{"formula": "monoclinic Mg3Hg2STe4", "sg": "Cm", "xc": "MACE-MPA-0 (machine-learned potential)", "volume [Å³ per atom]": 33.7}
{"formula": "Ag2TeI6", "sg": "P-31m", "case": "sheet, 2 layers", "xc": "rVV10", "ionization potential [eV]": 5.82}
{"formula": "tetragonal Cu2MgBa2", "sg": "P4/mbm", "case": "neutral barium vacancy (VBa), cell size N_atoms = 40", "xc": "r2SCAN", "mean outward shift of the defect site's first shell of neighbours [Å]": 0.105, "largest shift of a host atom [Å]": 1.476}
{"formula": "orthorhombic PtPdIr2Ca4N4", "sg": "Fmmm", "xc": "r2SCAN", "mean distance from Pd to its 2 nearest neighbours [Å]": 1.914}
{"formula": "triclinic Mo6SrPS7", "sg": "P1", "case": "dopant pair: middle", "xc": "LDA", "remark": "doubtful: the cells may differ in a second way, such as a distortion that only some of them made, so their differences needn't come from the stated change", "density of states within about 0.4 eV of the Fermi level [states/eV per atom]": 0.479}
{"formula": "orthorhombic Cd5S3Se2", "sg": "Imm2", "case": "(010) facet, thickness t = 10.5 Å", "xc": "mTASK", "electron affinity [eV]": 3.09}
{"formula": "hexagonal CrHf4N3", "sg": "P63/mmc", "case": "titanium substitutional on hafnium (TiHf) (3-fold site), x_Ti = 4.17%", "xc": "TASK", "density of states within about 0.4 eV of the Fermi level [states/eV per atom]": 0.374, "spin polarisation near the Fermi level [%]": 18.55, "net spin moment of the cell [μB]": 16.33, "largest spin moment on one atom [μB]": 3.417}
{"formula": "CaMg2Cu2", "sg": "I4/mmm", "xc": "PBEsol", "density of states within about 0.4 eV of the Fermi level [states/eV per atom]": 0.470}
{"formula": "stannite-type CZTS", "case": "cadmium substitutional on copper (CdCu), 1 out of 10", "xc": "r2SCAN", "calculated gap between filled and empty levels [eV]": 0.000}
{"formula": "monoclinic NiPd2Te4", "sg": "C2/m", "xc": "PBEsol", "energy of formation [eV per atom]": -0.32}
{"formula": "tetragonal NiNa2KO2", "sg": "I4/mmm", "xc": "r2SCAN", "volume [Å³ per atom]": 16.1}
{"formula": "cubic strontium nitride fluoride (Sr2NF)", "sg": "Fd-3m", "xc": "r²SCAN+D4", "volume [Å³ per atom]": 18.7}